First-principles data

We ran DFT-r2SCAN on an O atom (bonded to 2 Ga and 1 Zn; 2.55 Å from the defect) at an O vacancy holding one H (charge +1; as H on metal; the missing O was bonded to 2 In, 1 Ga and 1 Zn; nearest metals In at 2.0 Å, Zn at 2.2 Å, In at 2.8 Å, Ga at 3.3 Å and Ga at 3.5 Å) in melt-quenched amorphous InGaZnO4 (quench rate 270 K/ps) (remark: not checked against measurements; a learned potential made the glass; includes a lasting rearrangement of the glass; without the cell's charged background, about 0.2 eV higher per unit of positive charge; with the core hole its sign may differ) and found that its initial-state O 1s binding energy relative to the average for oxygen in the defect-free film is 0.04 eV and its initial-state ΔBE(O 1s) vs. the same atom without the defect is -0.03 eV.